DFT results

| Crystal | Theory | Remark | Migration barrier of the pair of substitutional Fe and a vacancy on Cu sites [eV] |
|---|---|---|---|
| Fe lattice diffusion in face-centred cubic Cu | PBEsol | the same calculation in r2SCAN missed its lab check | 0.92 |